Relaxed structures from a DFT study of Sn on Ga's site at the perfect screw dislocation in GaAs (F-43m)

They can include metastable forms and reference structures, such as a clean host or a free molecule. Learned potentials proposed many of the starting structures, and made any amorphous part.

The defect in the dipole's cell (As288Ga287Sn, charge -1), relaxed in r2SCAN:
576
Lattice="21.2493 -19.6576 2.0034 20.655 19.6576 -2.0062 0 0 16.0337" pbc="T T T"
Ga 30.108 10.23 -0.966
As 13.844 9.348 -0.762
As 27.778 9.46 -0.752
Ga 13.84 6.895 -0.686
As 25.47 6.175 -0.56
Ga 16.158 10.179 -0.602
Ga 23.126 10.259 -0.567
As 16.158 12.632 -0.568
Ga 25.43 13.562 -0.593
As 18.513 6.12 -0.509
Ga 20.823 6.962 -0.49
As 20.814 9.417 -0.532
As 23.117 12.717 -0.507
Ga 18.464 13.475 -0.474
Ga 18.541 3.668 -0.366
As 18.443 15.929 -0.329
Ga 20.739 16.785 -0.294
Ga 40.718 0.398 0.025
As 20.659 19.234 -0.029
Ga 33.789 0.274 0.05
Ga 5.788 0.486 0.112
As 25.693 -3.668 0.373
Ga 14.121 -2.957 0.379
Ga 28.013 -2.845 0.446
As 5.687 2.925 0.384
Ga 35.982 3.614 0.455
Sn 30.083 0.497 0.61
Ga 8.002 3.7 0.616
As 11.852 -3.883 0.693
As 33.692 2.737 0.664
As 8.01 6.165 0.727
As 30.415 -6.926 0.818
Ga 11.811 -6.299 0.775
Ga 31.292 6.953 0.914
As 10.339 9.405 0.969
As 31.292 9.413 0.99
As 9.46 -6.97 1.123
Ga 10.331 6.945 1.054
Ga 32.727 -6.123 1.183
As 32.712 -3.645 1.242
As 28.936 6.28 1.24
Ga 12.672 10.175 1.198
As 12.727 2.783 1.324
Ga 28.938 3.862 1.341
Ga 26.614 10.286 1.29
As 15.021 6.084 1.362
Ga 24.303 6.996 1.449
As 17.33 9.373 1.418
As 24.298 9.453 1.421
As 26.616 12.747 1.363
Ga 14.992 13.44 1.429
Ga 7.042 -2.766 1.528
Ga 15.032 3.629 1.512
As 21.991 6.153 1.523
Ga 17.335 6.919 1.47
Ga 19.641 10.214 1.473
As 19.632 12.668 1.522
Ga 21.939 13.514 1.522
As 4.741 -3.636 1.585
Ga 35.042 -2.932 1.594
As 26.66 2.908 1.594
As 10.711 -0.568 1.658
As 19.709 2.848 1.675
Ga 22.012 3.698 1.662
As 21.906 15.966 1.679
Ga 12.945 0.369 1.913
Ga 26.584 0.439 1.905
As 17.497 -0.456 2.015
As 34.985 -0.492 2.017
As 24.321 -0.4 1.987
Ga 2.28 0.439 2.005
Ga 19.788 0.4 1.957
Ga 37.272 0.373 2.047
As 6.959 -0.331 2.095
As 20.004 -16.809 2.297
Ga 22.305 -15.954 2.31
As 22.197 -3.694 2.281
Ga 17.569 -2.907 2.268
Ga 24.5 -2.842 2.315
As 22.283 -13.5 2.445
As 19.923 -6.989 2.439
Ga 22.234 -6.147 2.439
As 15.268 -3.754 2.4
As 37.184 2.817 2.404
Ga 4.532 3.731 2.406
Ga 17.628 -12.742 2.499
Ga 24.595 -12.661 2.515
As 17.622 -10.284 2.546
As 24.595 -10.203 2.542
Ga 19.935 -9.445 2.491
Ga 15.279 -6.208 2.539
As 15.316 -13.578 2.604
As 26.914 -6.901 2.595
As 29.264 -3.614 2.597
Ga 10.612 -2.913 2.612
Ga 26.91 -9.356 2.671
As 9.175 3.013 2.718
Ga 12.967 -9.478 2.764
As 12.969 -7.027 2.776
Ga 29.248 -6.089 2.766
Ga 32.506 3.661 2.764
As 32.476 6.122 2.858
Ga 30.112 10.253 3.046
Ga 9.076 0.609 3.065
As 11.525 6.106 3.127
As 33.929 -7.034 3.18
Ga 8.29 -6.098 3.191
Ga 11.524 3.641 3.223
As 13.843 9.36 3.246
Ga 31.579 -2.906 3.304
Ga 29.919 0.711 3.287
As 30.13 3.113 3.33
Ga 13.847 6.906 3.324
Ga 27.764 7.046 3.285
As 27.776 9.493 3.275
As 8.315 -3.627 3.363
Ga 16.16 10.179 3.407
Ga 23.123 10.253 3.442
As 16.159 12.632 3.443
Ga 25.427 13.552 3.41
As 18.505 6.109 3.5
As 25.461 6.191 3.452
Ga 20.817 6.954 3.518
As 20.811 9.41 3.477
As 23.116 12.708 3.5
Ga 18.467 13.475 3.535
As 36.238 -3.768 3.571
Ga 3.547 -2.831 3.648
As 16.217 2.808 3.58
Ga 18.529 3.654 3.645
Ga 25.476 3.735 3.577
Ga 38.533 -2.912 3.7
As 23.173 2.889 3.688
As 18.444 15.929 3.684
Ga 20.739 16.787 3.719
As 27.811 -0.346 3.938
As 38.491 -0.461 3.981
As 3.388 -0.393 3.991
As 20.934 -0.429 3.989
Ga 16.262 0.37 3.961
Ga 23.202 0.44 3.962
Ga 40.77 0.399 4.021
As 20.658 19.235 4.007
As 13.934 -0.483 4.066
Ga 5.654 0.44 4.074
Ga 33.916 0.377 4.099
As 23.479 -16.77 4.29
Ga 18.833 -15.998 4.34
As 18.732 -3.73 4.288
Ga 21.03 -2.877 4.254
Ga 18.76 -6.183 4.437
As 25.688 -3.64 4.384
Ga 14.078 -2.927 4.387
As 31.677 -0.575 4.358
As 5.708 2.908 4.394
As 18.805 -13.541 4.481
As 25.762 -13.473 4.526
Ga 21.115 -12.698 4.46
As 21.106 -10.241 4.498
Ga 23.421 -9.4 4.53
As 16.452 -7.022 4.529
As 23.41 -6.943 4.469
Ga 28.001 -2.792 4.459
Ga 35.996 3.63 4.471
Ga 16.458 -9.476 4.568
Ga 25.726 -6.1 4.556
Ga 14.15 -12.758 4.652
Ga 28.075 -12.653 4.693
As 14.147 -10.306 4.72
As 28.079 -10.201 4.697
As 11.745 -3.661 4.679
As 33.689 2.792 4.668
Ga 7.996 3.833 4.676
As 30.416 -6.969 4.833
Ga 11.76 -6.146 4.776
As 7.987 6.253 4.751
Ga 30.407 -9.423 4.922
Ga 31.28 6.953 4.926
As 10.342 9.406 4.98
As 31.287 9.412 4.996
As 9.452 -6.941 5.14
Ga 10.334 6.952 5.06
Ga 32.771 -6.294 5.174
As 32.812 -3.875 5.228
Ga 12.677 10.16 5.226
As 28.937 6.235 5.256
Ga 26.599 10.303 5.309
As 12.72 2.734 5.365
Ga 28.919 3.793 5.383
As 15.014 6.07 5.374
As 17.328 9.368 5.427
As 24.291 9.452 5.434
As 26.599 12.752 5.381
Ga 14.992 13.435 5.441
Ga 7.061 -2.808 5.503
Ga 15.029 3.607 5.533
As 21.984 6.156 5.535
Ga 17.331 6.911 5.482
Ga 24.294 6.996 5.465
Ga 19.642 10.212 5.482
As 19.636 12.668 5.531
Ga 21.946 13.516 5.53
As 4.748 -3.653 5.586
Ga 35.085 -2.961 5.585
As 26.626 2.932 5.597
Ga 9.04 0.557 5.672
As 19.706 2.849 5.685
Ga 22.008 3.703 5.673
As 21.918 15.972 5.685
Ga 19.768 0.399 5.944
Ga 26.647 0.483 5.893
As 17.489 -0.463 5.968
As 35.133 -0.515 5.974
As 6.832 -0.387 6.026
As 24.366 -0.384 5.986
Ga 37.379 0.366 6.035
Ga 12.85 0.329 6.13
Ga 2.289 0.438 6.057
As 20.014 -16.811 6.307
Ga 22.311 -15.961 6.316
As 22.197 -3.688 6.295
Ga 17.559 -2.911 6.266
Ga 24.498 -2.828 6.332
As 15.26 -3.761 6.383
As 37.196 2.804 6.407
Ga 4.53 3.729 6.39
As 22.288 -13.506 6.453
Ga 17.631 -12.736 6.51
Ga 24.598 -12.664 6.525
As 24.589 -10.211 6.55
Ga 19.936 -9.441 6.503
As 19.924 -6.985 6.453
Ga 15.277 -6.215 6.535
Ga 22.235 -6.143 6.451
As 15.318 -13.568 6.623
As 17.623 -10.279 6.56
As 26.899 -6.933 6.597
As 29.224 -3.666 6.575
Ga 12.962 -9.479 6.741
Ga 26.908 -9.388 6.673
As 12.96 -7.024 6.724
As 9.17 2.871 6.651
Ga 29.225 -6.123 6.766
Ga 10.61 -3.013 6.827
Ga 32.434 3.639 6.798
As 31.639 -0.595 6.918
As 32.458 6.106 6.864
Ga 31.573 -3.033 7.119
As 10.695 -0.588 7.083
As 11.508 6.103 7.133
Ga 30.106 10.24 7.058
As 33.934 -7.059 7.224
Ga 8.269 -6.104 7.214
Ga 11.48 3.642 7.201
As 30.102 2.92 7.302
Ga 13.841 6.891 7.336
Ga 27.758 7.051 7.277
As 13.843 9.342 7.264
As 27.77 9.491 7.278
As 8.273 -3.647 7.405
Ga 16.158 10.175 7.416
Ga 25.43 13.562 7.432
As 18.512 6.121 7.513
As 25.459 6.19 7.462
Ga 20.823 6.963 7.533
As 20.813 9.418 7.49
Ga 23.126 10.261 7.455
As 16.157 12.628 7.453
As 23.117 12.718 7.515
Ga 18.465 13.472 7.543
As 36.237 -3.773 7.591
As 16.241 2.815 7.599
Ga 25.476 3.733 7.611
Ga 38.529 -2.917 7.712
Ga 3.564 -2.825 7.653
As 23.17 2.889 7.698
Ga 18.541 3.669 7.658
As 18.444 15.924 7.693
Ga 20.74 16.782 7.724
As 27.73 -0.41 7.925
Ga 33.798 0.302 7.907
As 38.464 -0.472 8.024
As 3.492 -0.382 8.012
As 20.91 -0.423 7.993
Ga 16.425 0.379 7.97
Ga 23.199 0.437 7.953
Ga 40.737 0.395 8.046
As 20.66 19.23 7.997
As 14.185 -0.504 8.056
Ga 5.792 0.484 8.133
Ga 29.917 0.602 8.185
As 23.476 -16.769 8.306
Ga 18.837 -15.997 8.348
As 18.719 -3.724 8.296
Ga 21.021 -2.872 8.263
Ga 18.75 -6.179 8.447
As 25.683 -3.664 8.385
Ga 14.122 -2.954 8.399
As 5.689 2.924 8.403
As 18.807 -13.543 8.488
As 25.763 -13.475 8.538
Ga 21.116 -12.701 8.466
As 21.106 -10.247 8.505
Ga 23.418 -9.407 8.54
As 16.439 -7.017 8.539
As 23.405 -6.954 8.477
Ga 27.999 -2.831 8.471
Ga 35.967 3.593 8.466
Ga 16.446 -9.475 8.579
Ga 25.719 -6.117 8.561
As 33.658 2.723 8.642
Ga 8.003 3.699 8.635
Ga 14.13 -12.75 8.665
Ga 28.07 -12.634 8.738
As 14.125 -10.285 8.728
As 28.075 -10.189 8.723
As 11.854 -3.88 8.712
As 8.01 6.164 8.746
As 30.406 -6.965 8.837
Ga 11.812 -6.296 8.794
Ga 30.409 -9.42 8.934
Ga 31.287 6.952 8.937
As 10.337 9.404 8.992
As 31.291 9.412 9.008
As 9.46 -6.963 9.143
Ga 10.33 6.946 9.074
Ga 32.735 -6.211 9.165
As 32.75 -3.767 9.184
As 28.939 6.258 9.241
Ga 12.667 10.183 9.222
As 12.727 2.785 9.345
Ga 28.957 3.833 9.322
Ga 26.614 10.289 9.326
As 15.018 6.091 9.387
As 17.326 9.377 9.44
As 24.297 9.457 9.445
As 26.616 12.749 9.391
Ga 14.979 13.452 9.439
Ga 7.042 -2.766 9.549
Ga 15.031 3.634 9.535
As 21.991 6.155 9.547
Ga 17.333 6.922 9.491
Ga 24.302 7.001 9.475
Ga 19.638 10.217 9.494
As 19.627 12.671 9.544
Ga 21.935 13.514 9.543
As 4.742 -3.637 9.607
Ga 35.044 -2.939 9.578
As 26.666 2.9 9.589
As 10.711 -0.566 9.677
As 19.711 2.848 9.699
Ga 22.014 3.699 9.689
As 21.901 15.966 9.701
As 34.903 -0.507 9.949
Ga 12.945 0.371 9.934
Ga 26.612 0.426 9.911
As 17.497 -0.456 10.042
As 24.336 -0.399 9.991
Ga 37.213 0.349 10.023
Ga 2.28 0.438 10.027
Ga 19.789 0.401 9.992
As 6.96 -0.331 10.116
As 20.006 -16.812 10.32
Ga 22.306 -15.957 10.33
As 22.198 -3.695 10.298
Ga 17.57 -2.907 10.29
Ga 24.503 -2.839 10.335
As 15.269 -3.754 10.42
As 37.156 2.795 10.419
Ga 4.532 3.733 10.425
As 22.281 -13.503 10.464
Ga 17.62 -12.752 10.516
Ga 24.591 -12.665 10.533
Ga 19.931 -9.449 10.509
As 19.921 -6.992 10.457
Ga 22.232 -6.147 10.457
As 15.305 -13.594 10.618
As 17.618 -10.292 10.563
As 24.589 -10.209 10.559
As 26.904 -6.916 10.607
Ga 15.28 -6.208 10.558
As 29.262 -3.649 10.564
Ga 10.612 -2.912 10.631
Ga 26.901 -9.365 10.687
Ga 30.12 0.584 10.674
As 9.176 3.015 10.737
Ga 12.966 -9.48 10.784
As 12.969 -7.029 10.794
Ga 29.231 -6.098 10.772
Ga 32.473 3.628 10.789
As 32.478 6.097 10.866
Ga 31.6 -2.881 11.124
Ga 9.076 0.611 11.085
As 11.523 6.112 11.148
Ga 30.114 10.243 11.067
As 33.916 -7.028 11.209
Ga 8.29 -6.097 11.213
As 30.138 2.963 11.248
Ga 11.524 3.645 11.243
Ga 13.842 6.922 11.347
Ga 27.789 7.002 11.306
As 13.834 9.381 11.276
As 27.786 9.462 11.297
As 8.316 -3.627 11.384
Ga 16.153 10.194 11.425
Ga 25.425 13.553 11.432
As 18.505 6.111 11.519
As 25.472 6.184 11.468
Ga 20.817 6.956 11.538
As 20.809 9.412 11.496
Ga 23.122 10.254 11.464
As 16.144 12.647 11.461
As 23.114 12.709 11.52
As 36.216 -3.757 11.584
As 16.218 2.809 11.599
Ga 25.5 3.727 11.578
Ga 18.453 13.485 11.554
Ga 38.513 -2.91 11.711
Ga 3.543 -2.832 11.67
As 23.193 2.884 11.707
Ga 18.53 3.655 11.666
As 18.424 15.939 11.703
Ga 20.723 16.79 11.737
As 27.975 -0.312 11.843
As 38.442 -0.461 11.978
As 3.387 -0.393 12.012
As 20.965 -0.426 12.013
Ga 16.26 0.37 11.983
Ga 23.247 0.432 11.984
Ga 40.732 0.396 12.028
As 20.635 19.239 12.016
As 31.539 -0.695 12.065
As 13.933 -0.484 12.085
Ga 33.753 0.258 12.072
Ga 5.653 0.442 12.094
As 23.479 -16.771 12.31
As 18.738 -3.73 12.306
Ga 21.039 -2.876 12.274
Ga 18.809 -16.01 12.355
As 25.725 -3.63 12.386
Ga 14.078 -2.928 12.406
Ga 28.043 -2.741 12.423
As 5.71 2.91 12.412
As 18.795 -13.551 12.498
As 25.763 -13.471 12.543
Ga 21.107 -12.702 12.477
As 21.104 -10.244 12.515
Ga 23.42 -9.398 12.547
As 16.453 -7.026 12.546
As 23.417 -6.94 12.484
Ga 18.761 -6.184 12.455
Ga 35.948 3.595 12.491
Ga 16.456 -9.481 12.585
Ga 25.734 -6.089 12.567
Ga 14.143 -12.77 12.671
Ga 28.076 -12.646 12.711
As 14.146 -10.316 12.736
As 28.08 -10.194 12.713
As 11.745 -3.664 12.697
As 33.651 2.72 12.677
Ga 7.997 3.839 12.694
As 30.418 -6.946 12.845
Ga 11.76 -6.15 12.794
As 7.989 6.261 12.768
Ga 30.405 -9.399 12.939
Ga 31.291 6.924 12.94
As 10.34 9.425 12.997
As 31.289 9.39 13.012
Ga 10.334 6.968 13.078
As 9.452 -6.949 13.159
Ga 32.762 -6.217 13.196
As 32.769 -3.802 13.203
As 28.972 6.134 13.262
Ga 12.665 10.206 13.253
Ga 26.606 10.288 13.321
As 12.719 2.734 13.381
Ga 28.979 3.652 13.36
As 15.013 6.072 13.389
As 17.325 9.374 13.441
As 24.295 9.446 13.45
As 26.601 12.741 13.396
Ga 7.06 -2.807 13.522
Ga 15.028 3.609 13.549
As 21.989 6.153 13.55
Ga 17.328 6.916 13.497
Ga 24.302 6.987 13.478
Ga 19.638 10.217 13.498
As 19.631 12.673 13.545
Ga 14.98 13.458 13.464
Ga 21.941 13.52 13.546
As 4.747 -3.652 13.606
Ga 35.044 -2.936 13.598
As 26.652 2.917 13.604
Ga 9.039 0.559 13.69
As 19.714 2.847 13.7
Ga 22.019 3.699 13.685
As 21.913 15.976 13.699
Ga 26.778 0.475 13.817
As 17.498 -0.465 13.983
As 35.054 -0.5 14
As 6.832 -0.387 14.044
As 24.462 -0.384 13.998
Ga 37.308 0.349 14.036
Ga 19.781 0.397 13.959
Ga 12.847 0.329 14.147
Ga 2.273 0.44 14.07
As 19.999 -16.813 14.321
Ga 22.301 -15.962 14.331
As 22.218 -3.684 14.31
Ga 17.562 -2.913 14.282
Ga 24.528 -2.831 14.333
As 15.262 -3.764 14.4
As 37.178 2.796 14.422
Ga 4.528 3.733 14.405
As 22.286 -13.505 14.469
Ga 17.617 -12.749 14.528
Ga 24.597 -12.659 14.541
Ga 19.933 -9.444 14.52
As 19.928 -6.986 14.469
Ga 22.241 -6.141 14.465
As 15.305 -13.592 14.639
As 17.62 -10.287 14.577
As 24.595 -10.203 14.566
As 26.917 -6.91 14.61
Ga 15.277 -6.218 14.551
As 29.267 -3.602 14.576
Ga 26.915 -9.369 14.687
As 12.959 -7.032 14.741
As 9.17 2.873 14.667
Ga 12.961 -9.488 14.757
Ga 29.241 -6.063 14.773
Ga 10.609 -3.015 14.843
Ga 32.47 3.603 14.824
As 32.464 6.083 14.886
As 31.76 -0.434 14.996
Ga 31.609 -2.858 15.132
As 10.693 -0.59 15.099
As 11.509 6.106 15.147
Ga 8.268 -6.108 15.23
Ga 11.479 3.644 15.216
As 33.911 -7 15.258
Ga 27.78 7.008 15.269
As 8.272 -3.651 15.421
As 30.128 2.918 15.414
As 36.209 -3.752 15.612
As 16.242 2.812 15.61
Ga 25.492 3.718 15.619
Ga 38.506 -2.907 15.737
Ga 3.559 -2.822 15.669
As 23.182 2.884 15.711
Ga 23.238 0.432 15.948
As 38.437 -0.459 16.033
As 3.485 -0.379 16.023
As 20.938 -0.422 16
As 27.733 -0.426 15.989
Ga 16.424 0.376 15.98
As 14.184 -0.507 16.069
As 23.472 -16.766 16.319
As 18.726 -3.723 16.31
Ga 21.03 -2.871 16.273
Ga 18.818 -16.001 16.362
As 18.803 -13.545 16.504
Ga 21.112 -12.702 16.481
As 21.107 -10.247 16.522
As 23.41 -6.953 16.494
Ga 18.753 -6.179 16.461
As 25.766 -13.468 16.554
Ga 16.446 -9.476 16.594
Ga 23.42 -9.406 16.555
As 16.441 -7.018 16.555
Ga 25.726 -6.118 16.575
Ga 14.13 -12.757 16.682
As 14.125 -10.29 16.745
As 28.081 -10.173 16.738
Ga 28.073 -12.623 16.754
Ga 30.413 -9.391 16.951
